HoAgSe2 (I41md): calculated and measured properties

Density. Calculations give 7.32 g/cm³ with r2SCAN meta-GGA. Experiment gives 7.42 g/cm³ (tetragonal, AgYbS2 type, X-ray).